Task: estimate the r2SCAN0 result for LiBaCl3 in Pnma (remark: the crystal is unstable).
Answer: ESW width vs Li 4.16 V